Simulation summary

r2SCAN+U+rVV10 run on CsMgCrCl6 (P312) finished: formation enthalpy = -1.87 eV per atom
r2SCAN run on La2Cu4AgSn3 (P-4m2) finished: formation enthalpy = -0.44 eV per atom
r2SCAN+rVV10 run on C12H18 (R-3) finished: formation enthalpy = -0.13 eV per atom
r2SCAN run on Hf3CoPd2Zn3 (P-62m) finished: formation enthalpy = -0.42 eV per atom